Simulation summary

1. LiNiB (Cmcm): DFT-r2SCAN flat-surface solar absorptance 46 %, localised surface plasmon Q factor (−ε1/ε2) for 250 nm light 0.00, reflectance at 250 nm 31 %, luminous transmittance in daylight (10 nm film) 48 %, absolute reflectance anisotropy between polarizations at 250 nm 11 points, middle principal plasma frequency normalised by the highest 0.91